DD-PBE0 on HSE06 geometries run on MgO (Fm-3m, #225), defect pair of a scandium substitutional on magnesium and a gallium substitutional on magnesium, charge +1, spin 1/2, about C2v symmetry, nucleus: Mg with 6 O at 2.02 to 2.15 Å, 4.38 Å from the atom with the most spin, mean of 2 alike (remark: this charge is never the stable one; the isotropic part lacks core polarization) finished: A_iso(²⁵Mg) = -6.47 MHz, axial component b of the ²⁵Mg hyperfine tensor (A_∥ = A_iso + 2b) = -0.37 MHz